DFT results

TaAsO5 in No. 85 by PBEsol -> volume 12.4 Å³/atom
BeHgCdSe3 in No. 44 by r²SCAN -> volume 24.7 Å³/atom